Computed values

DFT (LDA) run on Br4CaCl2Li2Mg (space group P1) finished: excess enthalpy over a mechanical mixture of R3 Li2CaMgCl6 and R3 Li2CaMgBr6 = 5.633 meV atom⁻¹